First-principles data

Compound; Symmetry; System; Theory; Remark; Result
ScVO3(0001) slab; R-3; 9.3 Å film; GGA-PBEsol; -; "density of states within about 0.2 eV of the Fermi level 0.473 states/eV per atom; spin polarisation near the Fermi level 98.39 %; largest spin moment on one atom 1.582 μB"
Na2ZrSe3(010) slab; C2/m; 17.9 Å film; HSE; -; electron affinity 4.38 eV
Cd4Zn3S4Se3; R3m; neutral Zn interstitial, 42-atom cell, from the pure elements; HSE; doubtful: it includes the strain energy of another functional's geometry; formation energy 2.71 eV
Ga2GeO5; Pnnm; substitutional vanadium impurity at the Ge site, 1 in 4; CAM-B3LYP; doubtful; calculated widest gap near the Fermi level 6.404 eV